{"compound": "t-HfO2 (101) slab in vacuum (P42/nmc, 6 cation layers)", "system": "indexed on a 3.6 × 3.6 × 5.2 Å cell, bare, doped with 2 Dy for Hf and 1 O vacancy per 45 Å² cell, dopants in the outermost cation layer", "method": "LDA on r²SCAN+rVV10 geometries", "remark": "not checked against measurements; the doped film is only metastable", "solution energy (taking up bixbyite Dy2O3 and giving off monoclinic HfO2) [eV per Dy]": -0.834, "change in vacuum-level discontinuity on dopant incorporation (surface near the dopants minus remote surface) [eV]": -0.13}